Simulation summary

trigonal Au1 Ni1 Pt1 Zn3 Zr3 [P3, #143]; HSE06 hybrid DFT; electronic DOS in a window of about ±0.4 eV centered on the Fermi energy: 0.477 states/eV per atom
rhombohedral Co2 Fe6 Mn1 [R-3, #148]; HSE06 hybrid DFT; electronic DOS in a window of about ±0.4 eV centered on the Fermi energy: 0.393 states/eV per atom; spin polarization near E_F: -40.42 %; largest local magnetic moment (spin contribution): 3.870 μ_B
Zr2Pt9Sn [P4/mmm], Ni substituting for Pt (site 2 of 4), 1 in 18; DFT (PBEsol); electronic DOS in a window of about ±0.4 eV centered on the Fermi energy: 0.251 states/eV per atom
h-ScRuSi; DFT-LDA; electronic DOS in a window of about ±0.4 eV centered on the Fermi energy: 0.307 states/eV per atom
cubic Pd1 Ru1 Sb1 [F-43m, #216]; DFT-LDA; electronic DOS in a window of about ±0.4 eV centered on the Fermi energy: 0.607 states/eV per atom
rhombohedral La1 Mg1 Pd4 Sc2 [R-3m, #166]; HISS; electronic DOS in a window of about ±0.4 eV centered on the Fermi energy: 0.530 states/eV per atom
tetragonal C1 Si11 [P-4m2, #115], neutral Vac_Si center (site 5 of 6), 48-atom cell; optB86b-vdW; electronic DOS in a window of about ±0.4 eV centered on the Fermi energy: 0.136 states/eV per atom
rhombohedral In1 Ir2 Sc4 [R-3m, #166], neutral Vac_In center, 49-atom cell; r²SCAN+SOC; electronic DOS in a window of about ±0.4 eV centered on the Fermi energy: 0.595 states/eV per atom
hexagonal Mo3 S6 Se2 Ta1 [P-6m2, #187], neutral Vac_Se center, 48-atom cell; DFT-LDA; electronic DOS in a window of about ±0.4 eV centered on the Fermi energy: 0.188 states/eV per atom
Cu2C3S3 [P-1], Rh substituting for S (site 1 of 3), 1 in 12; DFT (PBEsol); electronic DOS in a window of about ±0.4 eV centered on the Fermi energy: 0.298 states/eV per atom
tetragonal As3 Ca4 La2 O2 [I4/mmm, #139], neutral O_i center, 44-atom cell; MGGAC (remark: doubtful); electronic DOS in a window of about ±0.4 eV centered on the Fermi energy: 0.139 states/eV per atom
tetragonal B1 Ir4 Mg2 Sc2 [I4/mmm, #139]; SOGGA11; electronic DOS in a window of about ±0.4 eV centered on the Fermi energy: 0.279 states/eV per atom